Calculated properties

Within optB88-vdW, the (110) surface of Mg8La (I4/mmm) (6.8 Å film) (remark: doubtful: it includes the strain energy of another functional's geometry) is found to have a γ_surf of 0.66 J m-2.
Within PET-MAD-S 1.6 (machine-learned potential), the (010) face of ordered Cd₀.₈Zn₀.₂S₀.₆Se₀.₄ (Cm) (8.2 Å thick film) is found to have a γ_surf of 0.39 J m-2.
The (101̄0) face of Co₂Ga₂Ge (P3̄m1) (6.8 Å thick film) was studied in MACE-MPA-0 (machine-learned potential), where its γ_surf equals 1.65 J m-2.
Within PET-MAD-S 1.6 (machine-learned potential), the (001) face of NbV₆Mo₂ (C2/m) (8.7 Å thick film) is found to have a γ_surf of 3.02 J m-2.
Within DFT (PBEsol), the (110) face of Ba₈Pt₃Pd₂ (C2/m) (15.3 Å thick film) is found to have a γ_surf of 0.46 J m-2.
The (101) face of Mg₄FeRh₅ (P4/mmm) (12.0 Å thick film) was studied in MACE-MPA-0 (machine-learned potential), where its γ_surf equals 1.91 J m-2.
Within PET-MAD-S 1.6 (machine-learned potential), the (100) face of NaPdTl₂F₆ (I4/mmm) (5.9 Å thick film) is found to have a γ_surf of 0.41 J m-2.
The (100) face of ordered ZrIn₀.₅Al₀.₅ (I4̄m2) (4.1 Å thick film) was studied in HSE12s (remark: doubtful: it includes the strain energy of another functional's geometry), where its γ_surf equals 1.66 J m-2.
Within DFT (r2SCAN), the (110) face of MgTi₄Rh₅ (P4/mmm) (8.8 Å thick film) is found to have a γ_surf of 1.68 J m-2.
Within DFT (r2SCAN), the (0001) face of Pt₂AgTe₃ (P3̄m1) (10.3 Å thick film) is found to have a γ_surf of 0.17 J m-2.
Within DFT-LDA, the (101̄0) face of Hf₃Ir₂RhAl₃ (P6̄2m) (12.4 Å thick film) (remark: doubtful: it includes the strain energy of another functional's geometry) is found to have a γ_surf of 2.64 J m-2.
The (112̄0) face of lutetium oxyselenide (P6₃/mmc) (7.4 Å thick film) was studied in r²SCAN+D3(BJ), where its γ_surf equals 1.35 J m-2.
Within hybrid DFT (HSE06), the (110) surface of VPd2Zn (P4/mmm) (3.9 Å film) (remark: doubtful: it includes the strain energy of another functional's geometry) is found to have a γ_surf of 1.77 J m-2.
Within AM05, the (101̄0) face of ordered Cs₀.₅K₀.₅NaTe (P3̄m1) (13.9 Å thick film) (remark: doubtful: it includes the strain energy of another functional's geometry) is found to have a γ_surf of 0.47 J m-2.
The (100) surface of CaPdAuGa2 (P4/nmm) (4.2 Å film) was studied in PET-OMat-S (machine-learned potential), where its γ_surf equals 0.72 J m-2.
Within DFT (PBEsol), the (010) face of TiNi₅ (Cmmm) (21.1 Å thick film) is found to have a γ_surf of 2.42 J m-2.
Within DFT (r2SCAN), the (110) face of MnRh₅In₄ (P4/mmm) (4.5 Å thick film) is found to have a γ_surf of 1.48 J m-2.
The (001) face of Pt₈Sn (I4/mmm) (4.0 Å thick film) was studied in DFT (r2SCAN), where its γ_surf equals 1.82 J m-2.
Within DFT (PBEsol), the (100) face of Ca₂ZnNAs (P2₁/m) (12.7 Å thick film) is found to have a γ_surf of 0.77 J m-2.
The (001) face of aluminum vanadate (C2/m) (6.0 Å thick film) was studied in DFT (r2SCAN), where its γ_surf equals 0.59 J m-2.
The (001) surface of Zr3Au2Zn4 (C2/m) (14.0 Å film) was studied in r²SCAN+SOC (remark: doubtful: it includes the strain energy of another functional's geometry), where its γ_surf equals 1.45 J m-2.
The (110) surface of HfPtCuIn (F-43m) (9.1 Å film) was studied in TM (remark: doubtful: it includes the strain energy of another functional's geometry), where its γ_surf equals 1.88 J m-2.
Within MACE-MPA-0 (machine-learned potential), the (100) face of TaV₂Co₅ (I4/mmm) (7.2 Å thick film) is found to have a γ_surf of 2.56 J m-2.
The (100) surface of Cd5SSe4 (I-4) (4.8 Å film) was studied in DFT (PBEsol), where its γ_surf equals 0.53 J m-2.